{"compound": "HfSnSSe₃", "space_group": "Pm", "system": "free-standing 2D crystal, 3 layers thick", "method": "r²SCAN+D3(BJ)", "VBM depth below vacuum [eV]": 6.2}
{"compound": "CsCrVCl₆", "space_group": "P312", "method": "r²SCAN", "largest single-site spin moment (m_max) [μ_B]": 2.967}
{"compound": "LaZrPd₂Sb₂", "space_group": "P-3m1", "method": "GGA-PBEsol", "stiffness matrix element C33 [GPa]": 120.2, "stiffness matrix element C44 [GPa]": 39.80, "Hill-averaged Poisson ratio": 0.330, "vL (polycrystal) [km/s]": 4.243, "S-wave velocity of the polycrystalline material [km/s]": 2.139, "θD^el [K]": 255.4}
{"compound": "SrMgLaIn", "space_group": "F-43m", "system": "(1 1 0)-oriented surface, film thickness 5.6 Å", "method": "HSE03", "density of states within about 0.2 eV of the Fermi energy [states/eV per atom]": 0.855}
{"compound": "LaAl₄", "space_group": "I4/mmm", "system": "neutral Al vacancy (V_{Al}) (5-fold site), 25-site supercell", "method": "r²SCAN", "average outward displacement of the defect's nearest neighbors [Å]": -0.218, "maximum displacement of a host atom from its unrelaxed position [Å]": 0.278}
{"compound": "BaIr₄Ge₆", "space_group": "I-42m", "system": "neutral Ge vacancy (V_{Ge}) (site 1 of 2), relative to the pure elements, supercell of 33 atoms", "method": "SevenNet-0 (machine-learned potential)", "formation energy [eV]": 0.6}
{"compound": "Nb₄AsP₃", "space_group": "Cm", "system": "Sb incorporated on the As sublattice (Sb_{As}) (site 1 of 2), 1-in-4 replacement", "method": "GGA-PBEsol", "energy of substitution [eV]": 1.7}
{"compound": "SnSe3", "space_group": "P21/m", "system": "(100) surface, 5.6 Å film", "method": "r²SCAN", "calculated minimum direct band gap [eV]": 0.840}
{"compound": "SiGe2N4", "space_group": "P21/m", "system": "(010) surface, 6.0 Å film", "method": "SCAN", "CBM depth below vacuum [eV]": 4.8}
{"compound": "PdNiGa", "space_group": "P4/nmm", "system": "Zn incorporated on the Pd sublattice (Zn_{Pd}), 1-in-8 replacement", "method": "HSE12", "density of states within about 0.4 eV of the Fermi energy [states/eV per atom]": 0.274}
{"compound": "TiAl3-type Pd₃In", "space_group": "I4/mmm", "system": "Zr incorporated on the In sublattice (Zr_{In}), 1-in-8 replacement", "method": "LDA", "density of states within about 0.4 eV of the Fermi energy [states/eV per atom]": 0.483}
{"compound": "BaO3", "space_group": "Aea2", "method": "DD-PBE0", "calculated band-gap energy [eV]": 5.9}